Computed values

Compound	Symmetry	System	Method	Remark	Result
peroxide O-O dimer (self-trapped holes, defect charge +2) in amorphous Ga-Zn-O (2:1 Ga:Zn)	-	within a few Å of a VBM O site, initial bonds: O–Zn 1.86 Å, O–Zn 1.87 Å, O–Zn 1.90 Å	HISS	a learned potential made the glass; not checked against measurements, and a related check on crystals missed; a single hole may be bound too weakly; one site in one model	effective Hubbard correlation energy U of the defect -0.71 eV
titanium nitride Ti2N	P42/mnm	one F atom captured by the N monovacancy, F adjacent to 6 Ti, relative to the defect-free crystal and gas-phase F2, pure N as reservoir for the removed N	RPBE on rescaled r²SCAN geometries	not checked against measurements	energy of solution ΔE_sol (ZPE not included) 0.97 eV; impurity solution energy after r2SCAN zero-point correction 1.01 eV
amorphous Si2N2O with 1.7 NH2, 3.4 OH and 3.4 NH per nm²	-	reaction Ru(tmm)(CO)3 → Ru(tmm)(CO)2* + CO (Ru(tmm)(CO)3 = tricarbonyl(trimethylenemethane)ruthenium) at a full inhibitor layer of (dimethylamino)trimethylsilane (bound by SiMe3(NMe2) + H* → SiC3H9* + C2H7N; 2.5 per nm²), 1.18 nm² cell, gas at 10 Pa	transition-state theory on r²SCAN+rVV10	not checked against measurements; a spectator ligand has slipped on or left its metal; its edge-sharing tetrahedra may be unusually reactive; one patch of a glass that a learned potential made; the slab has a lower form; with estimated vibrations	−k_B d ln k_des/d(1/T) of the gaseous product at 250 °C 0.10 eV; log10 of the attempt frequency for desorption of the volatile product in s⁻¹ at 250 °C 13.4; log10[k_des(product) (s⁻¹)] at 250 °C 12.4
aqueous-phase attack of the OH⁻ ion that cleaves the Si–N bond of Si(OH)3-N(SiH3)2 (a cluster representing silicon nitride)	-	associative attack at 1 molar etchant, with 3 more water molecules included explicitly	r²SCAN-D4/SMD//B3LYP-D4	this method missed its lab check; ωB97M-V's Si-N barriers are far below those from measured etch rates	activation free energy at 25 °C (largest rise from the reactants or any earlier minimum) 71.1 kJ mol⁻¹; log10 of the Eyring rate constant per bond (s⁻¹) at 25 °C and 1 M etchant 0.3
gaseous GeMe4	-	name: tetramethylgermane	ωB97X-D3(BJ)	-	zero-point energy 3.996 eV
the gas-phase ion-pair formation e⁻ + CHF2O → HCOF⁺ + F⁻ + e⁻	-	parent molecule: difluoromethoxy radical	ωB97M-V//ωB97X-D3(BJ)	not checked against measurements	E_th (thermochemical, 0 K) 10.01 eV
free-standing (001) slab of polar orthorhombic (Pca21) HfO2 with 6 cation layers	-	polar axis c, in-plane lattice relaxed, with areas as cut, with 1 × (OH⁻ added on the positive face and H⁺ added on the negative face) per 26 Å² cell	LDA on r²SCAN+rVV10 geometries	not checked against measurements; sensitive to the arrangement of H	vacuum level (VL) offset of the +P face with respect to the −P face 0.13 eV
D022 Al3Ta	-	r2SCAN lattice parameters and atomic positions	r²SCAN + Boltzmann transport with a constant mean free path	not checked against measurements	transverse orbital magnetoresistance Δρ/ρ at Bλ = 100 T nm (averaged over three axes) 2.8 %; transverse orbital magnetoresistance Δρ/ρ at Bλ = 1000 T nm (averaged over three axes) 90 %; orbital Δρ_∥/ρ_0 averaged over three axes at Bℓ = 100 T·nm 0.74 %; orbital Δρ_∥/ρ_0 averaged over three axes at Bℓ = 1000 T·nm 8.5 %